Simulation summary

DFT-PBEsol run on SrPdF6 (space group R-3), S substituting for F, 1 in 24 finished: net magnetic moment of the simulation cell (spin only) = 1 μ_B, maximum local spin moment = 0.569 μ_B